Task: estimate the PBEsol result for COZr$_{2}$ in P4/mmm (remark: doubtful: the cell and its end members may not have kept one structure).
Answer: ΔE$_{mix}$ vs. Fm$\bar{3}$m ZrC and Fm$\bar{3}$m ZrO -131.6 meV atom⁻¹